With r²SCAN ΔSCF on r²SCAN+rVV10 geometries, we obtain for a Cl atom (in C2H6ClSi; bonded to Si) of reacted SiMe2Cl2 (split into C2H6ClSi (on Si) and Cl (on Si)) on clean Si(100)-p(2×2) with buckled dimers (adsorbed at an areal density of 0.85/nm²) (remark: its lab check passed, but had no case like this; other products may be lower) a core-level Cl 2p3/2 binding energy (from the vacuum level of the adsorbate-free surface, calibrated to one measured line) of 204.42 eV. Calculations on a Cl atom (in C3H7ClSi; bonded to Si; accepting an H bond from O) of the adsorbed product of the step O-Si(nPr)Cl2* + H → O-Si(nPr)Cl* + HCl (earlier: Si(nPr)Cl3 binds at O-H and loses Cl as HCl) on α-cristobalite SiO2(101) with 4.9 single silanols per nm² (coverage 0.61 per nm²) with r²SCAN ΔSCF on r²SCAN+rVV10 geometries (remark: its lab check passed, but had no case like this; the product may have lower forms) yield a core-level Cl 2p3/2 binding energy (from the vacuum level of the adsorbate-free surface, calibrated to one measured line) of 205.44 eV. With r²SCAN ΔSCF on r²SCAN+rVV10 geometries, we obtain for a Cl atom (in Cl3MoO; bonded to Mo, and to 2 Cu of the surface) of reacted MoOCl4 (split into Cl3MoO (on Cu) and Cl (on Cu)) on pristine Cu(111) (adsorbed at an areal density of 1.14/nm²) (remark: its lab check passed, but had no case like this; other products may be lower) a core-level Cl 2p3/2 binding energy (from the Fermi level, calibrated to one measured line) of 198.39 eV. With RPBE ΔSCF on r²SCAN+rVV10 geometries, we obtain for a Cl atom (bonded to Hf, and to Ir of the surface; one of 3 alike) of intact adsorbed HfCl4 on pristine Ir(111) (adsorbed at an areal density of 0.98/nm²) (remark: its lab check passed, but had no case like this) a core-level Cl 2p3/2 binding energy (from the Fermi level, calibrated to one measured line) of 198.40 eV. Calculations on a Cl atom (bonded to Hf of the surface) of reacted MoO2Cl2 (split into ClMoO2 (on Hf and O) and Cl (on Hf)) on clean monoclinic HfO2(001) slab (adsorbed at an areal density of 0.95/nm²) with PBEsol ΔSCF on r²SCAN+rVV10 geometries (remark: its lab check passed, but had no case like this; the surface is metastable, as it has a lower form; other products may be lower) yield a core-level Cl 2p3/2 binding energy (from the vacuum level of the adsorbate-free surface, calibrated to one measured line) of 203.62 eV. Calculations on a Cl atom (bonded to Hf; accepting an H bond from O) of intact adsorbed HfCp2Cl2 on amorphous Al2O3 bearing 7.2 OH groups per square nanometer (adsorbed at an areal density of 0.90/nm²) with PBEsol ΔSCF on r²SCAN+rVV10 geometries (remark: its lab check passed, but had no case like this; one small patch, and a learned potential made the glass; the surface is metastable, as it has a lower form) yield a core-level Cl 2p3/2 binding energy (from the vacuum level of the adsorbate-free surface, calibrated to one measured line) of 203.12 eV. With PBEsol ΔSCF on r²SCAN+rVV10 geometries, we obtain for a Cl atom (in Cl3Si; bonded to Si, and to Mo of the surface) of the adsorbed product of the step SiCl4 → SiCl3* + Cl* on bare Mo(110) (coverage 0.89 per nm²) (remark: its lab check passed, but had no case like this; the product may have lower forms) a core-level Cl 2p3/2 binding energy (from the Fermi level, calibrated to one measured line) of 199.35 eV. Calculations on a Cl atom (in AlCl2; bonded to Al, and to Ru of the surface) of reacted AlCl3 (split into AlCl2 (on Ru) and Cl (on Al and Ru)) on bare RuAl (110) substrate (adsorbed at an areal density of 1.00/nm²) with RPBE ΔSCF on r²SCAN+rVV10 geometries (remark: its lab check passed, but had no case like this; other products may be lower) yield a core-level Cl 2p3/2 binding energy (from the Fermi level, calibrated to one measured line) of 198.72 eV. With HSE06 ΔSCF on r²SCAN+rVV10 geometries, we obtain for a Cl atom (bonded to In, and to In of the surface) of intact adsorbed InCl3 on bare amorphous InGaZnO4 (coverage 0.86 per nm²) (remark: its lab check passed, but had no case like this; one small patch, and a learned potential made the glass) a core-level Cl 2p3/2 binding energy (from the vacuum level of the adsorbate-free surface, calibrated to one measured line) of 204.66 eV. With r²SCAN ΔSCF on r²SCAN+rVV10 geometries, we obtain for a Cl atom (bonded to Si; one of 3 alike) of intact adsorbed SiCl4 on Ru(0001) with one hcp-bound O atom per four top-layer Ru atoms (2×2 periodicity) (adsorbed at an areal density of 0.99/nm²) (remark: its lab check passed, but had no case like this; at best metastable, as a reacted form is lower) a core-level Cl 2p3/2 binding energy (from the Fermi level, calibrated to one measured line) of 200.45 eV. With PBEsol ΔSCF on r²SCAN+rVV10 geometries, we obtain for a Cl atom (in ClHSi; bonded to Si) of reacted SiH2Cl2 (split into ClH2Si (on Co and Si) and Cl (on Co and Si)) on adsorbate-free CoSi2(111) cut to expose an intact Si-Co-Si sandwich layer (adsorbed at an areal density of 0.91/nm²) (remark: its lab check passed, but had no case like this; other products may be lower) a core-level Cl 2p3/2 binding energy (from the Fermi level, calibrated to one measured line) of 199.16 eV. Calculations on a Cl atom (bonded to 3 Co of the surface; one of 2 alike) of reacted Cl2 (split into 2 × Cl (on Co)) on pristine Co(0001) (adsorbed at an areal density of 1.19/nm²) with RPBE ΔSCF on r²SCAN+rVV10 geometries (remark: other products may be lower) yield a core-level Cl 2p3/2 binding energy (from the Fermi level, calibrated to one measured line) of 198.72 eV. Calculations on a Cl atom (bonded to Mo, and to Al of the surface; one of 4 alike) of intact adsorbed MoCl5 on bare NiAl (110) substrate (adsorbed at an areal density of 1.08/nm²) with PBEsol ΔSCF on r²SCAN+rVV10 geometries (remark: its lab check passed, but had no case like this; may be in another magnetic state) yield a core-level Cl 2p3/2 binding energy (from the Fermi level, calibrated to one measured line) of 198.23 eV. With RPBE ΔSCF on r²SCAN+rVV10 geometries, we obtain for a Cl atom (bonded to Sn, and to Si of the surface; one of 2 alike) of intact adsorbed SnCl4 on NiSi(010) (clean surface, Pnma indexing, b = shortest axis) (adsorbed at an areal density of 0.89/nm²) (remark: its lab check passed, but had no case like this; the thin slab distorts; the surface is metastable, as it has a lower form; partly dissociated, with a bond stretched by over 18%; at best metastable, as a reacted form is lower) a core-level Cl 2p3/2 binding energy (from the Fermi level, calibrated to one measured line) of 199.00 eV.